DFT results

olivine FeLiAsO$_{4}$ by HSE06 => calculated energy band gap 2.77 eV
Ag$_{4}$Br$_{3}$Cl in Pmmn by r2SCAN+rVV10 => calculated energy band gap 1.49 eV
C7H7N2O8Pr in P-1 by HSE06 (remark: 4f levels left out) => calculated energy band gap 4.42 eV
LuB$_{3}$H$_{12}$ in Fm$\bar{3}$c by HSE06 => calculated energy band gap 6.03 eV
MoIn$_{6}$O$_{12}$ in R$\bar{3}$ by r2SCAN => calculated energy band gap 2.72 eV
As$_{2}$Se$_{2}$S in P$\bar{1}$ by HSE06 => calculated energy band gap 1.14 eV [lab value: As2Se2S (amorphous): optical gap 1.94 eV]
Eu$_{3}$SiO$_{6}$ in Cmc2$_{1}$ by r2SCAN => calculated energy band gap 0.00 eV
Hg3ZrS2Cl6 in P-3m1 by HSE06 => calculated energy band gap 3.93 eV
PtRb$_{2}$H$_{6}$ in Fm$\bar{3}$m by HSE06 => calculated energy band gap 5.08 eV
RhY$_{3}$ in Cmcm by r2SCAN => calculated energy band gap 0.00 eV [lab value: RhY3 (Pnma): band gap 0 eV (a metal, no gap)]
Zr$_{5}$SbAs$_{2}$ in I4/mcm by r2SCAN => calculated energy band gap 0.00 eV
Na$_{3}$H$_{2}$I in Immm by HSE06 => calculated energy band gap 4.62 eV
ZrTm$_{3}$Na$_{3}$S$_{8}$ in R$\bar{3}$m by HSE06 (remark: 4f levels left out) => calculated energy band gap 2.75 eV
HfSrS$_{3}$ in R$\bar{3}$ by HSE06 => calculated energy band gap 3.37 eV
HgIn2PaBr6 in C2 by r2SCAN+rVV10 => calculated energy band gap 0.34 eV
Cu$_{2}$BaSbAs in P4/nmm by r2SCAN => calculated energy band gap 0.00 eV
C$_{11}$H$_{11}$NO$_{6}$ in P$\bar{1}$ by HSE06 => calculated energy band gap 4.13 eV
Fe$_{2}$Ni$_{2}$SrO$_{7}$ in I4/mmm by HSE06 => calculated energy band gap 0.00 eV
Pd$_{5}$ScAs in P4/mmm by HSE06 => calculated energy band gap 0.00 eV
CrCa$_{5}$N$_{5}$ in Pbcm by HSE06 => calculated energy band gap 1.72 eV
Ba2BiMgO6 in Fm-3m by HSE06 => calculated energy band gap 0.00 eV
AcLaCs$_{2}$O$_{4}$ in P2/m by HSE06 => calculated energy band gap 3.68 eV
MoLaSr$_{2}$O$_{6}$ in C2/m by HSE06 => calculated energy band gap 1.60 eV
K6H4S in Cmcm by HSE06 => calculated energy band gap 3.46 eV
Tb(CH$_{3}$ON)$_{2}$(HCO$_{2}$)$_{3}$ in C2 by HSE06 (remark: 4f levels left out) => calculated energy band gap 6.46 eV
Cd$_{4}$RbAsP$_{2}$ in R$\bar{3}$m by HSE06 => calculated energy band gap 0.53 eV
CaIr2O6 in Pnma by HSE06 => calculated energy band gap 0.88 eV
Mn$_{3}$Na$_{2}$Cl$_{8}$ in R$\bar{3}$m by HSE06 => calculated energy band gap 4.97 eV
orthorhombic PbCsBr$_{3}$ in Pnma by HSE06 => calculated energy band gap 3.71 eV
NiSbSe in Pmn21 by HSE06 => calculated energy band gap 0.00 eV
monoclinic MnAgBr3 in C2/m by HSE06 => calculated energy band gap 3.47 eV
Ca$_{3}$GeN$_{3}$ in R$\bar{3}$ by HSE06 => calculated energy band gap 1.25 eV